| Formula | Symmetry | Functional | ΔEf [eV per atom] |
|---|---|---|---|
| Ca2Mg(BO3)2 | #12 | r2SCAN | -3.05 |